r2SCAN run on RbKS (Pnma) finished: volume = 32.5 Å3/atom
rVV10 run on GaSnSe (C2/m) finished: electronic DOS in a window of about ±0.4 eV centered on the Fermi energy = 0.286 states/eV per atom
r2SCAN run on CuPtB2 (I-4m2), pressurized to 4.5 GPa finished: lowest ω_opt(Γ) (< 0 if imaginary) = 108.8 cm^-1
PET-OMAD-S (machine-learned potential) run on Au7Pt (Fm-3m) finished: bulk modulus = 176 GPa
PBEsol+D3 run on Zn2CdTeO6 (R3) finished: volume = 11.4 Å3/atom
HSE06 run on YZrPSe (R3m) (remark: doubtful: it includes the strain energy of another functional's geometry) finished: E_f = -1.73 eV per atom
LDA run on BeZnTe2 (Pmc2_1) finished: electron effective mass = 0.32 m0
HSE06 run on ordered In0.75Al0.25As0.75Sb0.25 (Pmm2), pressurized to 2 GPa (remark: without LO-TO splitting) finished: maximum zone-center phonon frequency (no LO-TO splitting) = 353 cm^-1
BEEF-vdW run on YAuSSe (Cmm2) finished: calculated VBM–CBM gap = 0.45 eV
r2SCAN run on ordered Mg0.5Cd0.25Zn0.25Se (Cm) finished: volume = 26.0 Å3/atom
PET-OMat-S (machine-learned potential) run on Ta2RhRu (P4/mmm) finished: E_f = -0.36 eV per atom
PET-MAD-S 1.6 (machine-learned potential) run on NaBe4As3 (R-3m) finished: C44 = 36.33 GPa, ν (Hill average) = 0.186, isotropic aggregate V_P = 5.879 km s⁻¹, v_t (polycrystal) = 3.652 km s⁻¹, Debye temperature from elastic wave velocities = 478.1 K
HSE12s run on ordered Ta0.5Nb0.5P (Pmm2), -1.5% biaxial strain parallel to (010) finished: volume = 15.3 Å3/atom
r2SCAN+rVV10 run on HfZrSi (P6_3/mmc) finished: electronic DOS in a window of about ±0.2 eV centered on the Fermi energy = 0.308 states/eV per atom
PET-OMat-S (machine-learned potential) run on Cd4Co (I4/m) finished: volume = 19.6 Å3/atom
AM05 run on TaNb2N (Cmmm) finished: volume = 14.7 Å3/atom
HSE06 run on LuCuSi (P6_3mc), +2% biaxial strain parallel to (0001) finished: lowest ω_opt(Γ) (< 0 if imaginary) = 98.55 cm^-1
PBEsol run on CdBe3S2Te2 (Pm) finished: lowest ω_opt(Γ) (< 0 if imaginary) = 56.16 cm^-1, mean clamped-ion dielectric constant = 6.838, long-wavelength refractive index n_∞ averaged over polarisation directions = 2.615
WC run on ordered K0.5Na1.5Te (P-4m2) finished: calculated VBM–CBM gap = 1.95 eV
HSE06+D3(BJ) run on BiSb3Se2Te4 (Pm) finished: volume = 29.2 Å3/atom
HSE06 run on LaSc2Zn (P4mm) (remark: without LO-TO splitting) finished: maximum zone-center phonon frequency (no LO-TO splitting) = 198 cm^-1
r2SCAN run on antiperovskite Co3InN finished: electronic DOS in a window of about ±0.2 eV centered on the Fermi energy = 0.331 states/eV per atom, spin polarisation of the electronic states near the Fermi level = -48.27 %, maximum site-projected spin moment = 1.104 μB
SOGGA run on Pb2AlNbO6 (Fm-3m) finished: E_f = -2.21 eV per atom
PBEsol run on Hf4AsGeN2 (P-6m2), fixed Hf4AuGeN2 cell finished: phonon-limited basal-plane resistivity at 300 K = 17.67 uOhm cm, phonon-limited electrical resistivity ρ_c at 300 K = 42.05 uOhm cm, electron-phonon coupling constant λ = 0.442, electron MFP at 300 K = 7.078 nm
PBEsol run on ordered CsCuS0.5Se0.5 (Amm2) (remark: doubtful) finished: hole effective mass m_h* harmonically averaged over directions = 0.504 m0
revPBE0+SOC run on NaSc2BiO6 (R3), at 16 GPa (remark: without LO-TO splitting) finished: maximum zone-center phonon frequency (no LO-TO splitting) = 724 cm^-1
r2SCAN run on Hf2PdCu3 (P4mm) finished: phonon-limited basal-plane resistivity at 300 K = 22.48 uOhm cm, phonon-limited electrical resistivity ρ_c at 300 K = 74.49 uOhm cm, electron-phonon coupling constant λ = 0.231, electron MFP at 300 K = 9.666 nm
GLLB-SC run on ZrSn2S5Se (P3m1), +1.6% biaxial strain in the (0001) plane, other dimensions held finished: calculated VBM–CBM gap = 1.87 eV
PET-OMat-S (machine-learned potential) run on Zn2SnTe2Se2 (P2), pressurized to 6 GPa finished: volume = 25.9 Å3/atom
PBEsol run on PtRh2Cd (Cmmm), fixed PtRh2Zn cell finished: electronic DOS in a window of about ±0.2 eV centered on the Fermi energy = 0.899 states/eV per atom, ⟨v_F⟩ = 4.331 10⁵ m/s
r2SCAN run on Sr2GaSn (Amm2) (remark: doubtful) finished: electron-phonon coupling constant λ = 0.216, electron MFP at 300 K = 7.432 nm
optB88-vdW run on Li2TlBiBr6 (R-3) finished: volume = 33.7 Å3/atom